Simulation summary

## H-terminated Ge(111) (one H per surface Ge atom), etch step (*Ge)3GeH + HCl(g) → (*Ge)3GeCl + H2(g) (HCl replacing H), lateral cell size: 1.25 nm²
r²SCAN+rVV10 results
zero-point correction to the activation barrier (from the adsorbed state): -0.04 eV
zero-point correction to the transition-state energy (relative to the separated reactants): -0.02 eV
zero-point correction to the adsorption energy before reaction: 0.02 eV
zero-point correction to the reaction energy (from the separated reactants to the separated products): -0.08 eV

## (20-23)[1-210] symmetric tilt grain boundary of hcp Zr
r²SCAN + Landauer transport results
remark: this method missed its lab check
specific resistance: 2.50 fΩ m²
mean electron reflection probability: 56.9 %
Landauer conductance per area: 0.2278 ×10¹⁵ S/m²